Calculated properties

We ran r2SCAN meta-GGA on MgAg2SiSe4 in I-42m and found that its magnetic moment per atom is 0.00 μB/atom.
We ran r2SCAN+U on CaNiAs2O7 in P-1 and found that its magnetic moment per atom is 0.00 μB/atom.
We ran r2SCAN meta-GGA on Pt4NaGe2 in P42/mnm and found that its magnetic moment per atom is 0.00 μB/atom.
When V4MnCoO12 in C2/m is calculated with r2SCAN+U (remark: the magnetic order is undecided), the magnetic moment per atom is 0.11 μB/atom.
We ran r2SCAN meta-GGA on IrLi3 in Pnma (remark: the magnetic order is undecided) and found that its magnetic moment per atom is 0.03 μB/atom.
When OsP4 in P21/c is calculated with r2SCAN meta-GGA, the magnetic moment per atom is 0.00 μB/atom.
We ran r2SCAN meta-GGA on GaCdGd in P-62m (remark: the magnetic order is undecided) and found that its magnetic moment per atom is 0.00 μB/atom.
We ran r2SCAN meta-GGA on Ni9LiO10 in P-1 and found that its magnetic moment per atom is 0.05 μB/atom.